Simulation summary

| Formula | Symmetry | Theory | Lowest optical phonon frequency at Γ (imaginary shown as negative) [cm⁻¹] |
|---|---|---|---|
| GaScY$_{6}$N$_{8}$ | P2/m, no. 10 | PET-MAD-S 1.6 (machine-learned potential) | -79.24 |